Simulation summary

When monoclinic ZnPS$_3$ in C2/m, #12 is calculated with r2SCAN+D3(BJ), the electron effective mass m* is 0.32 m_e. We ran PET-OMat-S (machine-learned potential) on Cu substituting for Zn in CaZn2Sb2 in P-3m1 (1 in 12) and found that its ΔE$_{sub}$ is 0.43 eV. We ran DFT (PBEsol) on rhombohedral BaAl$_2$TiO$_6$ in R$\bar{3}$, #148 and found that its electron effective mass m* is 2.30 m_e. We ran DFT (PBEsol) on the (100) surface of WMo5 in C2/m (15.4 Å film) and found that its electron work function is 4.19 eV.